| Formula | Symmetry | Case | Theory | Remark | Equilibrium activation energy Q for diffusion via Rh vacancies in the Rh-rich limit, measured from its lowest-energy site [eV] | Equilibrium activation energy Q for diffusion via Rh vacancies in the Si-rich limit, measured from its lowest-energy site [eV] |
|---|---|---|---|---|---|---|
| rhodium monosilicide (RhSi) | Pnma | dissolved Pt, Δμi ≤ 0 and vacancy E_f ≥ 0 as the only bounds on the rich limits, no limits from other compounds | optB86b-vdW on r2SCAN geometries | the same calculation in r2SCAN missed its lab check | 5.41 | 3.84 |